Computed values

Q: What does transition-state theory on RPBE//r2SCAN+rVV10 give for the ligand transfer F* + BBr3 → Br* + BFBr2, which hands Br to a top Hf atom (originally bonded to 6 F) on glassy HfF₄ (1.39 nm² cell) (remark: r2SCAN+rVV10 missed its lab check on barriers; one site of one small amorphous model)?
A: The log10 r (r in s⁻¹ per free site) from the gas phase at 1 Torr, 150 °C is -8.1, the log10 r (r in s⁻¹ per free site) from the gas phase at 1 Torr, 250 °C is -6.5 and the log10 r (r in s⁻¹ per free site) from the gas phase at 1 Torr, 350 °C is -5.4.

Task: estimate the transition-state theory on RPBE//r2SCAN+rVV10 result for the etch step (*Ge)3GeBr + H2O(g) → (*Ge)3Ge(OH) + HBr(g) (H2O replacing Br) on Br-terminated Ge(111) with one Br per top-layer Ge atom (1.25 nm² cell) (remark: r2SCAN+rVV10 missed its lab check on barriers).
Answer: log10 r (r in s⁻¹ per free site) from the gas phase at 1 Torr, 25 °C -29.3, log10 r (r in s⁻¹ per free site) from the gas phase at 1 Torr, 250 °C -16.2 and log10 r (r in s⁻¹ per free site) from the gas phase at 1 Torr, 600 °C -9.2

Task: estimate the transition-state theory on HSE06-D3(BJ)//r2SCAN+rVV10 with a ωB97M-V cluster correction result for the reaction Si-H* + BMe3 → Si-BMe2* + CH4 (ligand exchange on a hydrogen-ended surface) on Si(100)-(2×1), with one H on each dimer atom (1.18 nm² cell) (remark: not checked against measurements).
Answer: log10 of the barrier-crossing rate in s⁻¹ per vacant site from the gas phase at 100 °C and 1 Torr -12.8, log10 of the barrier-crossing rate in s⁻¹ per vacant site from the gas phase at 200 °C and 1 Torr -10.1, log10 of the barrier-crossing rate in s⁻¹ per vacant site from the gas phase at 300 °C and 1 Torr -8.3, log10 of the barrier-crossing rate in s⁻¹ per vacant site from the gas phase at 400 °C and 1 Torr -7.0, lg(k/s⁻¹) for passage over the barrier from the adsorbed state at 100 °C -6.0 and lg(k/s⁻¹) for passage over the barrier from the adsorbed state at 200 °C -2.5

Q: What does transition-state theory on rev-vdW-DF2//r2SCAN+rVV10 give for the ligand transfer F* + Ga(CH3)3 → CH3* + GaF(CH3)2, which hands CH3 to a top Zr atom (originally bonded to 5 F and 3 O) on fluorinated m-ZrO₂(-111) with 18.0 F/nm² (1.33 nm² cell) (remark: r2SCAN+rVV10 missed its lab check on barriers; a lower path may exist; the products lie above the transition state; the starting site has a lower form; the surface is metastable, as it has a lower form)?
A: The log10 r (r in s⁻¹ per free site) from the gas phase at 1 Torr, 150 °C is -4.0, the log10 r (r in s⁻¹ per free site) from the gas phase at 1 Torr, 250 °C is -3.4, the log10 r (r in s⁻¹ per free site) from the gas phase at 1 Torr, 350 °C is -2.9, the lg(k/s⁻¹) at 150 °C, reactant already adsorbed is 3.9, the lg(k/s⁻¹) at 250 °C, reactant already adsorbed is 5.3 and the lg(k/s⁻¹) at 350 °C, reactant already adsorbed is 6.3.

Task: estimate the transition-state theory on RPBE//r2SCAN+rVV10 result for the etch step PF3(g) → F (on 2 Mo) + PF2 (near the surface, with no covalent bond to it) (PF3 breaking its P-F bond) on 2D MoS₂ monolayer with one top S in 16 removed (1.40 nm² cell) (remark: not checked against measurements; its electronic state is in doubt).
Answer: log₁₀ of the barrier-crossing rate (s⁻¹ per free site) from the gas phase at 25 °C and 1 Torr -33.6, log₁₀ of the barrier-crossing rate (s⁻¹ per free site) from the gas phase at 250 °C and 1 Torr -18.1 and log₁₀ of the barrier-crossing rate (s⁻¹ per free site) from the gas phase at 600 °C and 1 Torr -9.7

Q: What does transition-state theory on rev-vdW-DF2//r2SCAN+rVV10 give for the etch step CHF3(g) → CHF2 (on 2 Cu) + F (on 2 Cu) (CHF3 breaking its C-F bond) on clean Cu(110) surface (1.08 nm² cell) (remark: not checked against measurements)?
A: The log10 r (r in s⁻¹ per free site) from the gas phase at 1 Torr, 25 °C is -17.7, the log10 r (r in s⁻¹ per free site) from the gas phase at 1 Torr, 250 °C is -8.6, the log10 r (r in s⁻¹ per free site) from the gas phase at 1 Torr, 600 °C is -3.4 and the lg(k/s⁻¹) at 25 °C, reactant already adsorbed is -9.1.

Q: What does transition-state theory on r2SCAN+rVV10 give for the reaction (O)2Si(OEt)2* + H2O → (O)2Si(OH)(OEt)* + EtOH (co-reactant's ligand exchange; following O-H* + Si(OEt)4 → O-Si(OEt)3* + EtOH and then O-H* + O-Si(OEt)3* → (O)2Si(OEt)2* + EtOH; the grafted Si is bonded to two O of the surface) on a-SiO₂ slab with a surface OH concentration of 4.1 per nm² (1.45 nm² cell) (remark: this method missed its lab check on barriers; one patch of a glass that a learned potential made)?
A: The log10 of the barrier-crossing rate in s⁻¹ per vacant site from the gas phase at 100 °C and 1 Torr is -7.2, the log10 of the barrier-crossing rate in s⁻¹ per vacant site from the gas phase at 200 °C and 1 Torr is -5.6, the log10 of the barrier-crossing rate in s⁻¹ per vacant site from the gas phase at 300 °C and 1 Torr is -4.5, the log10 of the barrier-crossing rate in s⁻¹ per vacant site from the gas phase at 400 °C and 1 Torr is -3.7, the lg(k/s⁻¹) for passage over the barrier from the adsorbed state at 100 °C is -3.3 and the lg(k/s⁻¹) for passage over the barrier from the adsorbed state at 200 °C is -0.5.

Q: What does transition-state theory on rev-vdW-DF2//r2SCAN+rVV10 give for the reaction N2H4(g) + H* → N2H3* + H2(g) (exchange with a surface group; the molecule's H atom bonds to the surface group's H atom, and the rest of the molecule stays on the surface) at a surface Ga atom on H-covered GaN(0001) (H on three top atoms in four, 1.05 nm² cell) (remark: not checked against measurements)?
A: The log10 r (r in s⁻¹ per free site), from the gas phase at 1 Torr and 700 °C is 3.7, the log10 r (r in s⁻¹ per free site), from the gas phase at 1 Torr and 900 °C is 3.4, the log10 r (r in s⁻¹ per free site), from the gas phase at 1 Torr and 1100 °C is 3.2, the log10(k/s⁻¹) from an intermediate at 700 °C is 5.9, the log10(k/s⁻¹) from an intermediate at 900 °C is 7.2 and the log10(k/s⁻¹) from an intermediate at 1100 °C is 8.1.

Task: estimate the transition-state theory on rev-vdW-DF2//r2SCAN+rVV10 result for the reaction PH3(g) → PH2* + H* (dissociative adsorption) at the two atoms of one dimer (bare As and bare As) on clean InAs(001)(2×4)-β2 (the dimer is a top one, 2.96 nm² cell) (remark: r2SCAN+rVV10 missed its lab check on barriers).
Answer: log10 r (r in s⁻¹ per free site), from the gas phase at 1 Torr and 400 °C -3.3, log10 r (r in s⁻¹ per free site), from the gas phase at 1 Torr and 550 °C -2.0, log10 r (r in s⁻¹ per free site), from the gas phase at 1 Torr and 700 °C -1.1, common logarithm of the rate constant in s⁻¹ for the adsorbed reactant to cross the barrier at 400 °C 3.0, common logarithm of the rate constant in s⁻¹ for the adsorbed reactant to cross the barrier at 550 °C 4.8 and common logarithm of the rate constant in s⁻¹ for the adsorbed reactant to cross the barrier at 700 °C 6.0

Q: What does transition-state theory on RPBE//r2SCAN+rVV10 give for the reaction P(SiH3)3(g) + Cl* → P(SiH3)2* + SiH3Cl(g) (exchange with a surface group; the two bonds swap partners) at a surface Sn atom next to Ge on Cl-covered Ge(001)-2×1 (2.56 nm² cell) (remark: not checked against measurements)?
A: The log10 r (r in s⁻¹ per free site), from the gas phase at 1 Torr and 300 °C is -18.6, the log10 r (r in s⁻¹ per free site), from the gas phase at 1 Torr and 400 °C is -15.9 and the log10 r (r in s⁻¹ per free site), from the gas phase at 1 Torr and 500 °C is -14.0.

Q: What does transition-state theory on rev-vdW-DF2//r2SCAN+rVV10 give for the etch step CHF3(g) → CHF2 (on 1 As) + F (on 1 Ga) (CHF3 breaking its C-F bond) on bare GaAs(110) (1.35 nm² cell) (remark: not checked against measurements)?
A: The log₁₀ of the barrier-crossing rate (s⁻¹ per free site) from the gas phase at 25 °C and 1 Torr is -15.7, the log₁₀ of the barrier-crossing rate (s⁻¹ per free site) from the gas phase at 250 °C and 1 Torr is -8.2, the log₁₀ of the barrier-crossing rate (s⁻¹ per free site) from the gas phase at 600 °C and 1 Torr is -4.0, the log10 of the rate constant in s⁻¹ for passage from the adsorbed state through the TS at 25 °C is -8.7 and the log10 of the rate constant in s⁻¹ for passage from the adsorbed state through the TS at 250 °C is -0.1.

Task: estimate the transition-state theory on HSE06-D3(BJ)//r2SCAN+rVV10 result for the reaction N2H4(g) → NH2* + NH2* (dissociative adsorption; NH2 goes to the In adatom and NH2 to the N rest atom) at an adatom and the nearest rest atom (bare In and bare N) on clean InN(000-1)-2×2 with In adatoms (1.30 nm² cell) (remark: r2SCAN+rVV10 missed its lab check on barriers).
Answer: log10 r (r in s⁻¹ per free site), from the gas phase at 1 Torr and 400 °C 2.0, log10 r (r in s⁻¹ per free site), from the gas phase at 1 Torr and 550 °C 2.2, log10 r (r in s⁻¹ per free site), from the gas phase at 1 Torr and 700 °C 2.3, common logarithm of the rate constant in s⁻¹ for the adsorbed reactant to cross the barrier at 400 °C 2.3, common logarithm of the rate constant in s⁻¹ for the adsorbed reactant to cross the barrier at 550 °C 4.4 and common logarithm of the rate constant in s⁻¹ for the adsorbed reactant to cross the barrier at 700 °C 5.8

Task: estimate the transition-state theory on r2SCAN+rVV10 result for the ligand transfer F* + SiHCl(CH3)2 → H* + SiFCl(CH3)2, which hands H to a top In atom (originally bonded to 6 F) on InF₃(01-12) (1.17 nm² cell) (remark: this method missed its lab check on barriers; other bonds change too; the products lie above the transition state).
Answer: log10 r (r in s⁻¹ per free site) from the gas phase at 1 Torr, 150 °C 2.8, log10 r (r in s⁻¹ per free site) from the gas phase at 1 Torr, 250 °C 2.4 and log10 r (r in s⁻¹ per free site) from the gas phase at 1 Torr, 350 °C 2.1

Q: What does transition-state theory on RPBE//r2SCAN+rVV10 give for the reaction Ga(CH3)3(g) → Ga(CH3)2* + CH3* (dissociative adsorption; Ga(CH3)2 goes to the N atom and CH3 to the B atom) at two bonded surface atoms (bare B and bare N) on clean GaN(10-10) (1.32 nm² cell) (remark: r2SCAN+rVV10 missed its lab check on barriers)?
A: The log10 r (r in s⁻¹ per free site), from the gas phase at 1 Torr and 700 °C is -6.3, the log10 r (r in s⁻¹ per free site), from the gas phase at 1 Torr and 900 °C is -5.4 and the log10 r (r in s⁻¹ per free site), from the gas phase at 1 Torr and 1100 °C is -4.7.

Task: estimate the transition-state theory on HSE06-D3(BJ)//r2SCAN+rVV10 result for the reaction Ni(CO)4 → Ni(CO)3* + CO (neutral ligand's displacement) on hydroxylated α-Al₂O₃ substrate, (0001) face, bridging OH site density 15.3 nm⁻² (1.37 nm² cell) (remark: not checked against measurements).
Answer: log10 r (r in s⁻¹ per free site), from the gas phase at 1 Torr and 100 °C -3.4, log10 r (r in s⁻¹ per free site), from the gas phase at 1 Torr and 200 °C -2.1, log10 r (r in s⁻¹ per free site), from the gas phase at 1 Torr and 300 °C -1.2, log10 r (r in s⁻¹ per free site), from the gas phase at 1 Torr and 400 °C -0.5, common logarithm of the rate constant in s⁻¹ for the adsorbed reactant to cross the barrier at 100 °C 1.6 and common logarithm of the rate constant in s⁻¹ for the adsorbed reactant to cross the barrier at 200 °C 4.2

Q: What does transition-state theory on rev-vdW-DF2//r2SCAN+rVV10 give for the etch step CF4(g) → CF (on 3 Nb) + 3 F (each on 3 Nb) (CF4 breaking its C-F bond) on bare Nb(110) (1.23 nm² cell) (remark: not checked against measurements)?
A: The log10 r (r in s⁻¹ per free site) from the gas phase at 1 Torr, 25 °C is -9.2, the log10 r (r in s⁻¹ per free site) from the gas phase at 1 Torr, 250 °C is -3.7, the log10 r (r in s⁻¹ per free site) from the gas phase at 1 Torr, 600 °C is -0.6 and the lg(k/s⁻¹) at 25 °C, reactant already adsorbed is -0.8.